Crystal  System  Functional  Remark  Result
reaction Ir(CH2CHCHCH2)(Cp)* → Ir(Cp)* + CH2CHCHCH2* on Ir(211) precovered with 7.7 NH per nm²  1.82 nm² cell  harmonic transition-state theory on rev-vdW-DF2  this method missed its lab check on clean surfaces' barriers; the barrier may be too high, as the path starts above the reactants' lowest state; may be too fast, as any rise to the separated fragments isn't counted  log10 of the forward rate constant in s⁻¹ at 200 °C 9.7; log10 of the forward rate constant in s⁻¹ at 300 °C 10.2; log10 of the forward rate constant in s⁻¹ at 400 °C 10.6
OH adsorbed on TiN(111) terminated by a complete F layer on the sites of the next N layer  coverage 1.08 per nm², reacted: split into O (on Ti) and HF (with F from the surface, unbound), 1 O-H bond opened  RPBE  not checked against measurements; an idealized termination; other products may be lower  reactive chemisorption energy, gas-phase reference (negative = exothermic) -3.50 eV
amorphous Ga-Zn oxide (Ga:Zn = 5:1)  Ga atom (bonded to 5 O at 1.86 to 2.02 Å), defect-free, quenched sample 7  HSE06 on r2SCAN geometries  such values missed their lab check; a learned potential made the glass  ⁷¹Ga quadrupolar coupling constant C_Q 9.6 MHz
AlN(101̄0) surface with one NH₂ on every surface Al atom and one H on every surface N atom  etch step *Al + *NH + HCl(g) + H2O(g) → *Al-Cl + *NH-H + H2O(g) (HCl splitting its H-Cl bond over Al and NH, with H2O as the proton's relay), 0.93 nm² cell  HSE06-D3(BJ)//r2SCAN+rVV10  not checked against measurements  reaction energy ΔEr (free reactants → free products) 1.48 eV
freestanding rutile-type TiO₂ (P42/mnm) nanosheet with (110) faces and a thickness of 6 cation layers  2×1 cell, bare, doped with 1 Sr for Ti and 1 O vacancy per 38 Å² cell, dopants in the second cation layer  r2SCAN+rVV10  this method missed its lab check  Sr segregation energy relative to the central layer of the film, negative for favorable segregation -0.412 eV per Sr
α-cristobalite SiO₂(101) surface with 2.4 trimethylsiloxy and 2.4 OH groups per nm²  band of the Si-O stretch of OH bonded to Si (mixed with the motion of the slab's own bonds; 2 modes per cell) at the reacting site before the step O-H* + HfCl4 → O-HfCl3* + HCl, 1.6 nm² cell  r2SCAN+rVV10  such values missed their lab check in r2SCAN+rVV10; one of several forms of this termination  intensity-weighted band center in the harmonic approximation 956 cm-1; harmonic wavenumber after deuteration (H → D) 934 cm-1
H_O in a-GaSnO (Ga:Sn = 1:1)  Fermi level at the conduction band minimum, against ½O2 and ½H2  DFT (r2SCAN)  a learned potential made the glass; not checked against measurements; some of its traps are shallow in r2SCAN, and may ionise in a larger cell; at some sites another trap is over 1 eV lower  formation energy spread (1σ) over sites at charge -1 0.65 eV
adatom of chlorine on the (100)-oriented copper surface  1.7 Cl atoms/nm², most stable site  BEEF-vdW on rescaled rev-vdW-DF2 geometries  the same calculation in rev-vdW-DF2 missed its lab check on pure metals  reaction energy of HCl(g) → Cl* + ½ H₂(g), negative if exothermic -1.08 eV